Calculated properties

Within DFT (PBEsol), hexagonal Ta3SnTe6 (P63/mcm) is found to have a density of 8.365 g/cm^3, a mean nearest-neighbour distance of 2.807 Å, a cell parameter a of 6.372 Å, a unit-cell parameter c of 16.11 Å and a ⟨dNN⟩ (Te site, 3-fold coordination) of 2.781 Å. Within DFT (PBE), MoWO4 (Cmmm) is found to have a D(E) averaged from about 0.2 eV below to about 0.2 eV above EF of 0.289 states/eV per atom.